DFT results

γ-Ni$_{3}$Mo, (100) surface, 8.4 Å film
functional: EAM (force field)
surface energy per unit area: 1.69 J/m^2